Computed values

H-terminated Si(110) except at the reaction site, reaction PH3(g) → PH2* + H* (dissociative adsorption) at two top atoms that surface each other across a trough (bare Si and bare Si), cell cross-section 1.25 nm² parallel to the surface; HSE06-D3(BJ)//r2SCAN+rVV10 (remark: not checked against measurements); adsorption energy before reaction (negative if bound): -1.17 eV; reaction energy (from the separated reactants to the product): -2.63 eV
α-cristobalite SiO2(101) with 4.9 Q3 silanols per nm², etch step (*CH2)2(*O)SiF + H2O(g) → (*CH2)(*O)SiF(OH) + *CH3 (H2O breaking the Si-C back bond; CH2 in place of two of the site's O neighbours), simulation cell with a 1.63 nm² cross-section parallel to the surface; HSE06-D3(BJ)//r2SCAN+rVV10 (remark: not checked against measurements); adsorption energy before reaction (negative if bound): -0.60 eV; reaction energy (from the separated reactants to the product): -0.45 eV
H-covered Si(001)-2×1, reaction AsH3(g) + H* → AsH2* + H2(g) (exchange with a surface group; the two bonds swap partners) at a surface Ge atom next to Si, 2.36 nm² cell; ωB97M-V//r2SCAN+rVV10 with a CCSD(T) cluster correction (remark: not checked against measurements); adsorption energy before reaction (negative if bound): -0.24 eV; reaction energy (from the separated reactants to the separated products): -0.49 eV; reaction energy (from the separated reactants to the adsorbed products, before desorption): -0.53 eV; desorption energy of the gaseous product: 0.04 eV